Computed values

## P-3m1 HfS2(0001)/I-42d AgAlS2(110) interface
r²SCAN+rVV10 with HSE06 band edges results
valence band discontinuity ΔEv (positive if higher in the film): 0.0142 eV
conduction band discontinuity ΔEc (positive if higher in the film): -1.33 eV

## Pnma SrCaSn(100) on Fm-3m MgSe(100)
r²SCAN+rVV10 with HSE06 band edges results
valence band discontinuity ΔEv (positive if higher in the film): 2.49 eV
conduction band discontinuity ΔEc (positive if higher in the film): 0.574 eV

## C222_1 Y3TaO7(010)/Pca2_1 HfO2(100) interface
r²SCAN+rVV10 with HSE06 band edges results
valence band discontinuity ΔEv (positive if higher in the film): 1.81 eV
conduction band discontinuity ΔEc (positive if higher in the film): 0.832 eV

## F-43m CdS(110)/P-4m2 AlInAs2(100) [zincblende (110)] interface
r²SCAN+rVV10 with HSE06 band edges results
valence band discontinuity ΔEv (positive if higher in the film): -1.37 eV
conduction band discontinuity ΔEc (positive if higher in the film): -0.654 eV